DFT results

According to r²SCAN, Na3LiTi2Se6 (C2/m) has a m$_{h}$* (∥ a) of 0.31 m0, a m$_{h}$* (∥ b) of 0.47 m0 and a hole effective mass perpendicular to the ab plane of 5.9 m0.